{"formula": "cubic ZnS", "case": "+3% [110] uniaxial strain, lateral dimensions fixed", "xc": "DFT-LDA", "ΔE vs. the undeformed cell [meV/atom]": 6.701, "uniaxial normal stress (compression negative) [GPa]": 4.212}
{"formula": "Zr2PtS6", "sg": "P-3m1", "case": "+2% uniaxial strain along [1-100]", "xc": "r2SCAN+D3(BJ)", "ΔE vs. the undeformed cell [meV/atom]": 3.887, "uniaxial normal stress (compression negative) [GPa]": 2.934}
{"formula": "MgAg2GeSe4", "sg": "I-4", "case": "+1.6% [100] uniaxial strain, lateral dimensions fixed", "xc": "r2SCAN+D3(BJ)-ATM", "ΔE vs. the undeformed cell [meV/atom]": 1.320, "uniaxial normal stress (compression negative) [GPa]": 1.037}
{"formula": "ordered Cd0.6Hg0.4S", "sg": "R3m", "case": "-3% uniaxial deformation along [0001]", "xc": "SevenNet-l3i5+D3(BJ) (machine-learned potential)", "ΔE vs. the undeformed cell [meV/atom]": 3.522, "uniaxial normal stress (compression negative) [GPa]": -1.401}
{"formula": "Al2S3", "sg": "C2/m", "case": "-3% biaxial strain parallel to (001), zero out-of-plane strain", "xc": "r2SCAN+D3(BJ)", "ΔE vs. the undeformed cell [meV/atom]": 18.13, "average in-plane normal stress (+ tensile, − compressive) [GPa]": -4.622}
{"formula": "orthorhombic AgCNS", "sg": "Pnnm", "case": "-1% biaxial strain in the (001) plane", "xc": "TM", "remark": "doubtful: it relaxed to a cell whose proportions differ from the given one's by over 8%", "ΔE vs. the undeformed cell [meV/atom]": 0.633, "average in-plane normal stress (+ tensile, − compressive) [GPa]": -0.496}
{"formula": "Au3Cu", "sg": "I4/mmm", "case": "(100) biaxial strain, ε = -1.2%", "xc": "PET-OMAD-S (machine-learned potential)", "ΔE vs. the undeformed cell [meV/atom]": 1.126, "average in-plane normal stress (+ tensile, − compressive) [GPa]": -1.023}
{"formula": "rock-salt SrO", "sg": "Fm-3m", "case": "+1.6% biaxial strain in the (001) plane", "xc": "DFT (PBEsol)", "ΔE vs. the undeformed cell [meV/atom]": 5.025, "average in-plane normal stress (+ tensile, − compressive) [GPa]": 2.991}
{"formula": "ordered Ba0.25Sr0.75O", "sg": "Pm-3m", "case": "(001) biaxial strain, ε = -1%", "xc": "DFT (PBEsol)", "ΔE vs. the undeformed cell [meV/atom]": 2.395, "average in-plane normal stress (+ tensile, − compressive) [GPa]": -2.017}
{"formula": "Pb3CdTe4", "sg": "Pmmm", "case": "(001) biaxial strain, ε = -1%", "xc": "r2SCAN meta-GGA", "ΔE vs. the undeformed cell [meV/atom]": 1.827, "average in-plane normal stress (+ tensile, − compressive) [GPa]": -0.896}
{"formula": "Sr2AlNbO6", "sg": "Fm-3m", "case": "+3% biaxial strain in the (111) plane, other dimensions held", "xc": "DFT (PBEsol)", "ΔE vs. the undeformed cell [meV/atom]": 26.03, "average in-plane normal stress (+ tensile, − compressive) [GPa]": 11.47}
{"formula": "LiSr2AgO4", "sg": "P4/mmm", "case": "-3% uniaxial strain along [001]", "xc": "AM05", "ΔE vs. the undeformed cell [meV/atom]": 6.516, "uniaxial normal stress (compression negative) [GPa]": -5.072}
{"formula": "Ga3AlAs2Sb2", "sg": "R3m", "case": "+2% [1-100] uniaxial strain, lateral dimensions fixed", "xc": "r2SCAN meta-GGA", "ΔE vs. the undeformed cell [meV/atom]": 3.568, "uniaxial normal stress (compression negative) [GPa]": 2.184}
{"formula": "La2Pt4ZnAg3", "sg": "C222", "case": "+2% biaxial strain parallel to (100), zero out-of-plane strain", "xc": "SevenNet-l3i5 (machine-learned potential)", "ΔE vs. the undeformed cell [meV/atom]": 11.74, "average in-plane normal stress (+ tensile, − compressive) [GPa]": 4.267}
{"formula": "ordered Mg0.75Zn0.25O", "sg": "C2/m", "case": "(100) biaxial strain, ε = +1.5%", "xc": "rigid-ion Morse (force field)", "ΔE vs. the undeformed cell [meV/atom]": 4.513, "average in-plane normal stress (+ tensile, − compressive) [GPa]": 5.005}
{"formula": "SiGe", "sg": "P-6m2", "case": "+1% biaxial strain in the (0001) plane", "xc": "OFR2", "ΔE vs. the undeformed cell [meV/atom]": 1.714, "average in-plane normal stress (+ tensile, − compressive) [GPa]": 2.123}
{"formula": "Pb3SnSeTe3", "sg": "P4/mmm", "case": "+3% biaxial strain parallel to (001), zero out-of-plane strain", "xc": "DFT-LDA", "ΔE vs. the undeformed cell [meV/atom]": 23.62, "average in-plane normal stress (+ tensile, − compressive) [GPa]": 3.749}
{"formula": "InGa6P5As2", "sg": "R3m", "case": "-1.5% uniaxial strain along [11-20]", "xc": "r2SCAN meta-GGA", "ΔE vs. the undeformed cell [meV/atom]": 2.023, "uniaxial normal stress (compression negative) [GPa]": -2.008}
{"formula": "GaAs", "case": "+1.2% uniaxial deformation along [111]", "xc": "Tersoff (force field)", "ΔE vs. the undeformed cell [meV/atom]": 1.009, "uniaxial normal stress (compression negative) [GPa]": 1.203}
{"formula": "Na3Ag2AuF6", "sg": "C2/m", "case": "+1.6% biaxial strain parallel to (001), zero out-of-plane strain", "xc": "MS-PBEl", "ΔE vs. the undeformed cell [meV/atom]": 0.725, "average in-plane normal stress (+ tensile, − compressive) [GPa]": 0.750}
{"formula": "delafossite PdCoO2", "sg": "R-3m", "case": "+3.6% shear strain between [11-20] and [0001]", "xc": "PET-OMat-S (machine-learned potential)", "ΔE vs. the undeformed cell [meV/atom]": 2.338, "stress in shear [GPa]": 1.893}
{"formula": "ordered Sc0.25Al0.75N", "sg": "P3m1", "case": "+1% biaxial strain parallel to (0001), zero out-of-plane strain", "xc": "DFT (PBEsol)", "ΔE vs. the undeformed cell [meV/atom]": 2.905, "average in-plane normal stress (+ tensile, − compressive) [GPa]": 4.208}
{"formula": "4H-SiC", "case": "+2.4% uniaxial deformation along [11-20]", "xc": "DFT-LDA", "ΔE vs. the undeformed cell [meV/atom]": 8.339, "uniaxial normal stress (compression negative) [GPa]": 10.87}
{"formula": "MgZrIrIn", "sg": "F-43m", "case": "+1.5% biaxial strain in the (001) plane", "xc": "PET-OMat-S (machine-learned potential)", "ΔE vs. the undeformed cell [meV/atom]": 2.575, "average in-plane normal stress (+ tensile, − compressive) [GPa]": 1.586}
{"formula": "Cu7Ge", "sg": "Fm-3m", "case": "+2.25% shear, axes [110] and [001]", "xc": "PET-OMAD-S (machine-learned potential)", "ΔE vs. the undeformed cell [meV/atom]": 1.316, "stress in shear [GPa]": 1.589}
{"formula": "ZnHfN2", "sg": "P3m1", "case": "+1.5% uniaxial deformation along [0001]", "xc": "rev-vdW-DF2", "ΔE vs. the undeformed cell [meV/atom]": 2.699, "uniaxial normal stress (compression negative) [GPa]": 4.862}
{"formula": "In3AlNP3", "sg": "Cm", "case": "+3.6% shear, axes [001] and [010]", "xc": "DFT-LDA", "ΔE vs. the undeformed cell [meV/atom]": 3.413, "stress in shear [GPa]": 1.483}
{"formula": "scheelite-type HfSiO4", "sg": "I41/a", "case": "-2.4% biaxial strain in the (110) plane", "xc": "MACE-MPA-0 (machine-learned potential)", "ΔE vs. the undeformed cell [meV/atom]": 14.38, "average in-plane normal stress (+ tensile, − compressive) [GPa]": -9.880}
{"formula": "NaLuPo2", "sg": "R-3m", "case": "+1.6% uniaxial deformation along [11-20]", "xc": "DFT (PBEsol)", "ΔE vs. the undeformed cell [meV/atom]": 1.230, "uniaxial normal stress (compression negative) [GPa]": 0.766}
{"formula": "BaCaIn2Al2Te8", "sg": "P422", "case": "-3% biaxial strain parallel to (001), zero out-of-plane strain", "xc": "DFT (PBEsol)", "ΔE vs. the undeformed cell [meV/atom]": 12.05, "average in-plane normal stress (+ tensile, − compressive) [GPa]": -2.053}
{"formula": "InGaPSb", "sg": "P3m1", "case": "+6.75% shear, axes [0001] and [1-100]", "xc": "DFT (PBEsol)", "ΔE vs. the undeformed cell [meV/atom]": 8.902, "stress in shear [GPa]": 1.559}
{"formula": "La4Ti3O12", "sg": "R-3", "case": "+2.4% biaxial strain in the (11-20) plane, other dimensions held", "xc": "DFT (PBEsol)", "ΔE vs. the undeformed cell [meV/atom]": 15.03, "average in-plane normal stress (+ tensile, − compressive) [GPa]": 7.788}